- F–Os pair (neutral atoms, isolated), lowest-energy state found, zero impact parameter, as a function of c.m. collision energy: scalar-relativistic LDA (remark: not checked against measurements; lacks spin-orbit coupling, which matters here) minimum approach distance at an energy of 1 eV 1.383 Å, minimum approach distance at an energy of 3 eV 1.342 Å, minimum approach distance at an energy of 10 eV 1.244 Å, minimum approach distance at an energy of 30 eV 1.099 Å, minimum approach distance at an energy of 100 eV 0.891 Å
- F–Ru pair (neutral atoms, isolated), lowest-energy state found, zero impact parameter, as a function of c.m. collision energy: scalar-relativistic Hartree-Fock (remark: not checked against measurements) minimum approach distance at an energy of 1 eV 1.524 Å, minimum approach distance at an energy of 3 eV 1.457 Å, minimum approach distance at an energy of 10 eV 1.299 Å, minimum approach distance at an energy of 30 eV 1.106 Å, minimum approach distance at an energy of 100 eV 0.858 Å, minimum approach distance at an energy of 300 eV 0.658 Å
- C–Tl pair (neutral atoms, isolated), lowest-energy state found, zero impact parameter, as a function of c.m. collision energy: scalar-relativistic CCSD(T) (remark: not checked against measurements; lacks spin-orbit coupling, which matters here) minimum approach distance at an energy of 1 eV 1.652 Å, minimum approach distance at an energy of 3 eV 1.550 Å, minimum approach distance at an energy of 10 eV 1.364 Å, minimum approach distance at an energy of 30 eV 1.145 Å, minimum approach distance at an energy of 100 eV 0.888 Å
- an isolated pair of neutral Mn and As atoms, lowest electronic state found, head-on collision, by centre-of-mass energy: scalar-relativistic Hartree-Fock (remark: not checked against measurements) minimum approach distance at an energy of 1000 eV 0.545 Å, minimum approach distance at an energy of 3000 eV 0.3844 Å
- Nb–Re pair (neutral atoms, isolated), lowest-energy state found, zero impact parameter, as a function of c.m. collision energy: scalar-relativistic CCSD(T) (remark: not checked against measurements) minimum approach distance at an energy of 1000 eV 0.710 Å, minimum approach distance at an energy of 3000 eV 0.523 Å
- N–I pair (neutral atoms, isolated), lowest-energy state found, zero impact parameter, as a function of c.m. collision energy: scalar-relativistic MP2 (remark: not checked against measurements) minimum approach distance at an energy of 1000 eV 0.4586 Å, minimum approach distance at an energy of 3000 eV 0.2924 Å
- Rb–Re pair (neutral atoms, isolated), lowest-energy state found, zero impact parameter, as a function of c.m. collision energy: scalar-relativistic MP2 (remark: not checked against measurements; lacks spin-orbit coupling, which matters here; less sure, as one determinant describes the pair poorly) minimum approach distance at an energy of 1 eV 2.646 Å, minimum approach distance at an energy of 3 eV 2.115 Å
- Hf–Ta pair (neutral atoms, isolated), lowest-energy state found, zero impact parameter, as a function of c.m. collision energy: scalar-relativistic LDA (remark: not checked against measurements; lacks spin-orbit coupling, which matters here) minimum approach distance at an energy of 1 eV 1.736 Å, minimum approach distance at an energy of 3 eV 1.688 Å, minimum approach distance at an energy of 10 eV 1.573 Å, minimum approach distance at an energy of 30 eV 1.405 Å, minimum approach distance at an energy of 100 eV 1.180 Å
- an isolated pair of neutral As and Os atoms, lowest electronic state found, head-on collision, by centre-of-mass energy: scalar-relativistic CCSD(T) (remark: not checked against measurements; lacks spin-orbit coupling, which matters here) minimum approach distance at an energy of 1 eV 1.760 Å, minimum approach distance at an energy of 3 eV 1.700 Å, minimum approach distance at an energy of 10 eV 1.573 Å, minimum approach distance at an energy of 30 eV 1.393 Å, minimum approach distance at an energy of 100 eV 1.143 Å, minimum approach distance at an energy of 300 eV 0.907 Å
- an isolated pair of neutral Na and Mg atoms, lowest electronic state found, head-on collision, by centre-of-mass energy: scalar-relativistic LDA (remark: not checked against measurements) minimum approach distance at an energy of 1 eV 2.179 Å, minimum approach distance at an energy of 3 eV 1.804 Å, minimum approach distance at an energy of 10 eV 1.334 Å, minimum approach distance at an energy of 30 eV 1.036 Å, minimum approach distance at an energy of 100 eV 0.785 Å, minimum approach distance at an energy of 300 eV 0.539 Å
- Ar–Nb pair (neutral atoms, isolated), lowest-energy state found, zero impact parameter, as a function of c.m. collision energy: scalar-relativistic CCSD(T) (remark: not checked against measurements) minimum approach distance at an energy of 1000 eV 0.554 Å, minimum approach distance at an energy of 3000 eV 0.3788 Å
- Zr–Sn pair (neutral atoms, isolated), lowest-energy state found, zero impact parameter, as a function of c.m. collision energy: scalar-relativistic Hartree-Fock (remark: not checked against measurements) minimum approach distance at an energy of 1000 eV 0.700 Å, minimum approach distance at an energy of 3000 eV 0.4943 Å
- Sn–Tl pair (neutral atoms, isolated), lowest-energy state found, zero impact parameter, as a function of c.m. collision energy: scalar-relativistic Hartree-Fock (remark: not checked against measurements; lacks spin-orbit coupling, which matters here) minimum approach distance at an energy of 1 eV 2.273 Å, minimum approach distance at an energy of 3 eV 2.118 Å, minimum approach distance at an energy of 10 eV 1.858 Å, minimum approach distance at an energy of 30 eV 1.584 Å, minimum approach distance at an energy of 100 eV 1.294 Å
- an isolated pair of neutral Cr and Rh atoms, lowest electronic state found, head-on collision, by centre-of-mass energy: scalar-relativistic PBE0 (remark: not checked against measurements) minimum approach distance at an energy of 1 eV 1.683 Å, minimum approach distance at an energy of 3 eV 1.588 Å, minimum approach distance at an energy of 10 eV 1.421 Å, minimum approach distance at an energy of 30 eV 1.234 Å, minimum approach distance at an energy of 100 eV 1.009 Å, minimum approach distance at an energy of 300 eV 0.801 Å
- Ba + Ba system (two neutral atoms in free space), lowest-energy state found, zero impact parameter, as a function of c.m. collision energy: scalar-relativistic LDA (remark: not checked against measurements) minimum approach distance at an energy of 1 eV 2.604 Å, minimum approach distance at an energy of 3 eV 2.356 Å, minimum approach distance at an energy of 10 eV 2.045 Å, minimum approach distance at an energy of 30 eV 1.730 Å, minimum approach distance at an energy of 100 eV 1.368 Å, minimum approach distance at an energy of 300 eV 1.037 Å
- Br–Ir pair (neutral atoms, isolated), lowest-energy state found, zero impact parameter, as a function of c.m. collision energy: scalar-relativistic Hartree-Fock (remark: not checked against measurements) minimum approach distance at an energy of 300 eV 0.934 Å, minimum approach distance at an energy of 1000 eV 0.689 Å, minimum approach distance at an energy of 3000 eV 0.509 Å